{"compound": "AuCsMgSe2", "space_group": "Cmme", "method": "r2SCAN+rVV10 shifted to the HSE06 gap", "onset of direct absorption at 1 per μm [eV]": 3.20, "theoretical onset above band gap [eV]": 0.24, "onset of direct absorption at 10 per μm [eV]": 3.87, "direct absorption at 589 nm [per μm]": 0.00, "efficiency of an ideal solar cell 0.5 μm thick by direct absorption [%]": 3.2}
{"compound": "C6H8CoO4", "space_group": "P2/c", "method": "r2SCAN+rVV10", "largest spin moment within a sphere [μB]": 2.44, "best other order less best altermagnet [meV per magnetic atom]": -1.6}
{"compound": "Br6Li4Zn", "space_group": "Cc", "method": "DFT-HSE06", "theoretical least direct gap [eV]": 5.42, "theoretical band gap with spin-orbit coupling [eV]": 5.26, "theoretical least direct gap with spin-orbit coupling [eV]": 5.26}
{"compound": "AlO12P4Tl", "space_group": "C2/m", "method": "DFT-r2SCAN", "field gradient Vzz (Tl) [×10²¹ V/m²]": 4.32, "field gradient's asymmetry (Tl)": 0.66, "field gradient Vzz (Al) [×10²¹ V/m²]": -1.05, "field gradient's asymmetry (Al)": 0.41, "quadrupole coupling size (Al) [MHz]": 3.73, "highest NQR line (Al) [MHz]": 1.08}
{"compound": "NpRb4S8Y3", "space_group": "R-3m", "method": "r2SCAN+rVV10", "electrons per atom (filled shells, Rb 4p)": 6.0, "band centre from the valence band top (filled shells, Rb 4p) [eV]": -11.77, "electrons per atom (filled shells, Y 4d)": 1.7, "electrons per atom (filled shells, Np 6d)": 1.9, "electrons per atom (filled shells, Np 5f)": 4.2, "band centre from the valence band top (filled shells, Np 5f) [eV]": -0.44}
{"compound": "H2Mg3O10S2", "space_group": "P4_32_12", "method": "DFT-r2SCAN", "mean Bader basin volume (Mg) [Å³]": 4.7, "mean Bader basin volume (H) [Å³]": 2.4, "mean Bader basin volume (S) [Å³]": 3.4, "mean Bader basin volume (O) [Å³]": 15.4}
{"compound": "Ir5PdTi6", "space_group": "C2/m", "method": "DFT-r2SCAN", "electrons per atom (filled shells, Ti 3d)": 2.8, "band centre from the Fermi level (filled shells, Ti 3d) [eV]": -2.68, "electrons per atom (filled shells, Ir 5d)": 8.0, "band centre from the Fermi level (filled shells, Ir 5d) [eV]": -3.63, "electrons per atom (filled shells, Pd 4d)": 9.2, "band centre from the Fermi level (filled shells, Pd 4d) [eV]": -4.21}
{"compound": "C11H17NO3", "space_group": "P1", "method": "r2SCAN+rVV10", "energy above hull [meV/atom]": 182, "cohesive energy [eV/atom]": 4.55, "density [g/cm³]": 1.32}
{"compound": "F6InRbZr", "space_group": "P-31c", "method": "DFT-r2SCAN", "nearest neighbours (Zr–F) [Å]": 2.02, "nearest neighbours (In–F) [Å]": 2.73, "nearest neighbours (Rb–F) [Å]": 2.93}
{"compound": "F2O2TlV", "space_group": "P2_1/m", "method": "r2SCAN shifted to the HSE06 gap", "refractive index at 589 nm (at 32° from a)": 1.92, "refractive index at 589 nm (at 48° from c)": 2.13, "refractive index at 589 nm (along b)": 2.39}
{"compound": "IrLa4Pd2", "space_group": "C2/m", "method": "DFT-r2SCAN", "states at the Fermi level per eV per atom of its element (La 5d)": 0.86, "states at the Fermi level per eV per atom of its element (La 4f)": 0.089, "states at the Fermi level per eV per atom of its element (Ir 5d)": 0.18, "states at the Fermi level per eV per atom of its element (Pd 4d)": 0.091}
{"compound": "Ga2GePdSr", "space_group": "Cmcm", "method": "DFT-r2SCAN", "shear modulus [GPa]": 37.5, "Young's modulus [GPa]": 96.5, "Poisson ratio": 0.29, "density [g/cm³]": 6.69, "hydrostatic bulk modulus [GPa]": 75.3, "universal anisotropy index": 0.41}
{"compound": "Al2GeLa2S8", "space_group": "Cmc2_1", "method": "DFT-r2SCAN", "nearest neighbours (Ge–S) [Å]": 2.19, "nearest neighbours (Al–S) [Å]": 2.21, "nearest neighbours (La–S) [Å]": 2.94}
{"compound": "InGeTe3", "space_group": "R-3", "method": "r2SCAN+rVV10", "distance to the next valence band [eV]": 0.00}
{"compound": "AuTe4V", "space_group": "P2/m", "method": "r2SCAN+rVV10", "states at the Fermi level [per eV per atom]": 0.25}
{"compound": "Li8S6Sb", "space_group": "R-3", "method": "DFT-r2SCAN", "mean electron effective mass [electron masses]": 2.70}